Computed values

We ran B3LYP-D4/C-PCM on water-solvated Si(OSiH3)2(OH)-F (prior to attack on the bond marked by the dash) and found that its Si(central)–F(leaving) bond length is 1.608 Å.
We ran B3LYP-D4/C-PCM on the intermediate in the aqueous cleavage of the Si-F bond of Si(OSiH3)(OH)2-F (a cluster model of fluorinated SiO2) by water (helped by HF) (3 further explicit waters, etchant at 1 mol/L, associative path; at this point: adduct) and found that its Si(central)–F(leaving) bond length is 1.728 Å.
We ran ωB97X-D3(BJ) on gaseous SiF2(SMe)⁺ (singlet, cation of: difluoro(methanethiolato)silicon) and found that its central atom–ligand distance d(Si–F) is 1.540 Å, its silicon–sulfur distance is 1.997 Å, its F–Si–F angle is 115 °, its min ∠F-Si-S is 122 ° and its θ_max(F–Si–S) is 124 °.
When the intermediate in the aqueous cleavage of the Si-F bond of Si(OH)3-F by water (3 further explicit waters, in pure water, associative path; at this point: adduct) is calculated with B3LYP-D4/C-PCM, the Si(central)–F(leaving) bond length is 1.740 Å.
When gaseous SiF2 (name: silicon difluoride) is calculated with ωB97X-D3(BJ), the central atom–ligand distance d(Si–F) is 1.606 Å and the F–Si–F angle is 101 °.
We ran ωB97X-D3(BJ) on gaseous SiF3(OEt) (name: ethoxytrifluorosilane) and found that its central atom–ligand distance d(Si–F) is 1.580 Å, its silicon–oxygen distance is 1.600 Å, its smallest ∠(F–Si–F) is 107 °, its maximum F–Si–F valence angle is 109 °, its min ∠F-Si-O is 109 ° and its θ_max(F–Si–O) is 112 °.
We ran ωB97X-D3(BJ) on the reactant complex of the gas-phase ligand exchange NbF5 + SiH2Cl2 → NbClF4 + SiH2ClF (singlet) and found that its r_Si–F (bond formed during the reaction) is 2.84 Å and its Si–F Mayer BO (bond made in the reaction) is 0.03.
We ran ωB97X-D3(BJ) on gaseous SiF2(NiPr2) (name: (diisopropylamido)difluorosilicon) and found that its central atom–ligand distance d(Si–F) is 1.608 Å, its silicon–nitrogen distance is 1.704 Å, its F–Si–F angle is 107 °, its min ∠F-Si-N is 108 ° and its θ_max(F–Si–N) is 109 °.
We ran ωB97X-D3(BJ) on the transition state of the gas-phase ligand exchange HfF4 + SiH2Cl2 → HfHF3 + SiHCl2F (singlet path, step 1 of 2) and found that its r_Si–F (bond formed during the reaction) is 1.76 Å and its Si–F Mayer BO (bond made in the reaction) is 0.74.
When gaseous SiF(OH) (name: fluoro(hydroxo)silicon) is calculated with ωB97X-D3(BJ), the silicon–fluorine distance is 1.625 Å, the silicon–oxygen distance is 1.641 Å and the bond angle ∠(F–Si–O) is 101 °.
We ran B3LYP-D4/C-PCM on the intermediate in the aqueous cleavage of the Si-F bond of Si(SiH3)3-F (a cluster model of silicon after a halogen's etch) by OH⁻ (1 further explicit water, etchant at 1 mol/L, associative path; at this point: adduct) and found that its Si(central)–F(leaving) bond length is 2.322 Å, its d(Si–O) of the new bond is 1.726 Å and its angle subtended at the central atom by the added group and the leaving group is 177 °.
When the transition state of the gas-phase ligand exchange MoF6 + SiH3N(CH3)2 → Mo(N(CH3)2)F5 + SiH3F (on the singlet potential energy surface) is calculated with ωB97X-D3(BJ), the incipient Si–F bond distance is 1.77 Å and the BO_Mayer(Si–F) of the forming bond is 0.64.